{"compound": "underdense amorphous InGaZnO4 of density 5.24 g/cm³", "system": "Ga atom (bonded to 4 O; 3.85 Å from the defect) at an O vacancy holding one H (charge +1; as H on metal; the missing O was bonded to 1 In, 1 Ga and 1 Zn; nearest metals In at 2.1 Å, Zn at 2.4 Å, Ga at 3.3 Å, In at 3.5 Å and Zn at 3.7 Å)", "method": "LAK on r2SCAN geometries", "remark": "such values missed their lab check; a learned potential made the glass; includes a lasting rearrangement of the glass", "⁷¹Ga C_Q [MHz]": -17.3}
{"compound": "amorphous In-Ga-Zn oxide (In:Ga:Zn = 1:3:2)", "system": "Ga atom (bonded to 4 O at 1.86 to 1.89 Å), defect-free, quenched sample 7", "method": "LAK on r2SCAN geometries", "remark": "such values missed their lab check; a learned potential made the glass", "⁷¹Ga C_Q [MHz]": -11.7}
{"compound": "amorphous Ga2O3", "system": "Ga atom (bonded to 6 O; to 5 O without the defect; 3.84 Å from the defect) at an O vacancy holding one H (charge -1; as H on metal; the missing O was bonded to 3 Ga; nearest metals Ga at 1.7 Å, Ga at 1.9 Å, Ga at 2.2 Å, Ga at 2.7 Å and Ga at 3.2 Å)", "method": "HSE06 on r2SCAN geometries", "remark": "such values missed their lab check; a learned potential made the glass; metals trap two of the electrons, and in HSE06 such forms are almost never as stable as charge +1", "⁷¹Ga C_Q [MHz]": 29.5}